First-principles data

We ran HSE06 hybrid DFT on YPb2SbO6 in C2/m (+4.5% shear, axes [001] and [010]) and found that its calculated direct gap E_g,dir is 3.520 eV, its strain-induced change in total energy is 6.145 meV/atom and its shearing stress is 3.073 GPa.
When BeZnSn2As4 in I-42m is calculated with LMBJ, the directional harmonic mean hole mass ⟨1/m_h*⟩⁻¹ is 0.164 m_e.
We ran r2SCAN meta-GGA on Sr2Mg2HfScPd4 in C222 and found that its V/N is 22.9 Å³ per atom.
We ran MACE-MPA-0 (machine-learned potential) on Ti6Al2N in Fm-3m and found that its lowest Γ-point phonon frequency excluding acoustic modes (imaginary reported as negative) is 137.9 cm-1.
When TiWVC3 in P3m1 (biaxially strained by -0.5% in the (10-10) plane) is calculated with PBEsol+SOC, the electronic DOS in a window of about ±0.2 eV centered on the Fermi energy is 0.477 states/eV per atom.
When Y4InZn in P4/mmm is calculated with DFT-LDA, the formation energy per atom is -0.31 eV per atom.
We ran DFT (PBEsol) on Mo2SiGe3 in Amm2 and found that its V/N is 14.4 Å³ per atom.
When Hf5Au in Cmmm is calculated with DFT (PBEsol), the electronic DOS in a window of about ±0.2 eV centered on the Fermi energy is 1.175 states/eV per atom, the VRH shear modulus G is 36.43 GPa, the Young's modulus (Voigt–Reuss–Hill average) is 99.50 GPa, the Poisson's ratio ν_H in the Hill approximation is 0.366, the aggregate compressional wave velocity V_P is 3.413 km/s and the transverse sound velocity v_t of the polycrystalline aggregate is 1.571 km/s.
We ran PET-MAD-S 1.6+D3(BJ) (machine-learned potential) on Ga4TeS3 in P3m1 (biaxially strained by -2.25% in the (0001) plane) and found that its V/N is 22.7 Å³ per atom.
When MgAl2SnO6 in P-3m1 is calculated with r2SCAN+D3(BJ), the average electron effective mass is 0.46 m_e.
We ran LDA (VWN) on CaAg3B in P-6m2 and found that its calculated electronic band gap is 0.00 eV.
When Ta4Rh in I4/m is calculated with MS0, the formation energy per atom is -0.25 eV per atom.